Simulation summary

RbK2TlCl4 [P2/m], Se substituting for Cl (next to 3 K, 1 Rb and 2 Tl), 1 in 16
functional: r2SCAN meta-GGA
net spin moment of the cell: 1 μB
largest spin moment on one atom: 0.535 μB

K2NaIrCl6 [I4/m], neutral interstitial H atom (H_i), 30-site supercell
functional: DFT (PBEsol)
net spin moment of the cell: 1 μB

sillimanite (Al2SiO5), Li replacing Al (Li_Al) (4-fold site), 1 in every 8 substituted
functional: r2SCAN+D4
net spin moment of the cell: 2 μB
largest spin moment on one atom: 0.747 μB

Pt5Ni3 [P4/mmm], Zn substituting for Ni (site 1 of 2), 16.7% Zn
functional: LDA (VWN)
remark: doubtful
net spin moment of the cell: 3.825 μB

Rb2PdF3Br [Amm2], neutral Pd vacancy, 28-atom cell
functional: DFT (PBEsol)
net spin moment of the cell: 2 μB
largest spin moment on one atom: 0.484 μB

BaFe2F8 [C2], neutral F vacancy (site 2 of 4), 33-atom cell
functional: DFT (PBEsol)
remark: doubtful
net spin moment of the cell: 0.191 μB
largest spin moment on one atom: 3.880 μB

hexagonal GeSb4Te7 [P-3m1], Ni substituting for Ge, 1 in 4
functional: PBEsol+SOC
remark: doubtful: the moment doesn't fit the electron count, so bands are partly filled on this k-mesh
net spin moment of the cell: 1.737 μB
largest spin moment on one atom: 0.881 μB
largest orbital moment on one atom, in size: 0.056 μB

AmCl3 [P63/m], neutral Cl vacancy, 24-atom cell
functional: HSE12s
net spin moment of the cell: 37 μB
largest spin moment on one atom: 6.822 μB

Al4AsSb3 [P3m1], neutral Al-on-As antisite, 72-atom cell
functional: DFT (PBEsol)
remark: doubtful: the moment doesn't fit the electron count, so bands are partly filled on this k-mesh
net spin moment of the cell: 1.215 μB
largest spin moment on one atom: 0.162 μB

Cd3Sn3WO12 [R3], neutral Sn vacancy, 38-atom cell
functional: BLYP
net spin moment of the cell: 4 μB
largest spin moment on one atom: 0.647 μB

MgZn3Se3Te [P3m1], Sb substituting for Te, 1 in 4
functional: DFT (PBEsol)
remark: doubtful: the moment doesn't fit the electron count, so bands are partly filled on this k-mesh
net spin moment of the cell: 0.556 μB
largest spin moment on one atom: 0.121 μB

NiBiF5 [C2/c], Sn replacing Bi (Sn_Bi), 1 in every 4 substituted
functional: r2SCAN+rVV10
remark: not the ground state
net spin moment of the cell: 7 μB
largest spin moment on one atom: 1.738 μB

HfGaF5 [C2/c], Nb replacing Hf (Nb_Hf), 1 in every 4 substituted
functional: PBEsol+U
net spin moment of the cell: 1 μB
largest spin moment on one atom: 0.761 μB

LiFeSiO4 [Pc], Zn replacing Li (Zn_Li), 1 in every 4 substituted
functional: r2SCAN meta-GGA
net spin moment of the cell: 19 μB
largest spin moment on one atom: 3.800 μB

H2P2ZrO6, F substituting for O in a sheet, 1 in 18
functional: r2SCAN meta-GGA
net spin moment of the cell: 1 μB
largest spin moment on one atom: 0.399 μB

SrBiO3 [R3], neutral Sr vacancy (V_Sr) (site 1 of 2), 30-site supercell
functional: rSCAN
remark: doubtful
net spin moment of the cell: 0.252 μB
largest spin moment on one atom: 0.032 μB

SrCaMnSe3 [Cmcm], Fe replacing Mn (Fe_Mn), 1 in every 6 substituted
functional: PBEsol+SOC
remark: not the ground state
net spin moment of the cell: 28.99 μB
largest spin moment on one atom: 4.118 μB
largest orbital moment on one atom, in size: 0.120 μB

KTcCl3 [Cc], neutral Tc interstitial, 40-atom cell
functional: r2SCAN+rVV10
net spin moment of the cell: 1 μB
largest spin moment on one atom: 0.819 μB

VBr2I [Cmcm], S substituting for Br, 1 in 16
functional: r2SCAN+D3(BJ)
net spin moment of the cell: 15 μB
largest spin moment on one atom: 1.942 μB

sodalite-type tetracalcium trialuminate, Ni replacing Al (Ni_Al), 1 in every 12 substituted
functional: DFT (PBEsol)
net spin moment of the cell: 3 μB
largest spin moment on one atom: 1.827 μB

Ca6Sn2NF [I4/mmm], As replacing Sn (As_Sn), 1 in every 6 substituted
functional: DFT-LDA
remark: doubtful
net spin moment of the cell: 0.001 μB
largest spin moment on one atom: 0.000 μB

strontium uranate [R-3m], N replacing O (N_O) (10-fold site), 1 in every 16 substituted
functional: DFT (PBEsol)
net spin moment of the cell: 1 μB
largest spin moment on one atom: 0.602 μB

Sr4Te3 [R-3m], neutral Te self-interstitial (Te_i), 28-site supercell
functional: AM05
remark: doubtful
net spin moment of the cell: 0.154 μB
largest spin moment on one atom: 0.003 μB

In2GaAl5N8 [Cm], neutral N vacancy (V_N) (site 6 of 8), 32-site supercell
functional: B3LYP
remark: doubtful
net spin moment of the cell: 0.500 μB
largest spin moment on one atom: 0.026 μB

HfAuAl [F-43m], neutral Al-on-Au antisite, 48-atom cell
functional: WC
remark: doubtful: the moment doesn't fit the electron count, so bands are partly filled on this k-mesh
net spin moment of the cell: 1.012 μB
largest spin moment on one atom: 0.084 μB

KHS [Cmcm], Sb substituting for S, 1 in 8
functional: PBEsol+D3(BJ)
net spin moment of the cell: 1 μB
largest spin moment on one atom: 0.306 μB

zinc hexafluorotitanate [Fm-3m], neutral Zn vacancy (V_Zn), 32-site supercell
functional: r2SCAN meta-GGA
net spin moment of the cell: 2 μB
largest spin moment on one atom: 0.196 μB

Zn4S3Te [R3m], neutral Zn vacancy (V_Zn) (site 4 of 4), 32-site supercell
functional: SCAN+rVV10
remark: doubtful
net spin moment of the cell: 0.229 μB
largest spin moment on one atom: 0.080 μB

zinc titanium nitride [I-42d], neutral Zn vacancy (V_Zn), 40-site supercell
functional: vdW-DF2
net spin moment of the cell: 1.998 μB
largest spin moment on one atom: 0.189 μB

Sc2FePt [Fm-3m], Ni replacing Fe (Ni_Fe), 1 in every 8 substituted
functional: DFT (PBEsol)
remark: doubtful
net spin moment of the cell: 1.911 μB
largest spin moment on one atom: 0.566 μB

MgAl2Se4 [P-42m], P replacing Se (P_Se), 1 in every 16 substituted
functional: PBEsol+SOC
net spin moment of the cell: 0.997 μB
largest spin moment on one atom: 0.316 μB
largest orbital moment on one atom, in size: 0.004 μB

RbTlC2O6 [R-3], neutral Rb vacancy (V_Rb), 40-site supercell
functional: DFT (PBEsol)
net spin moment of the cell: 1 μB
largest spin moment on one atom: 0.035 μB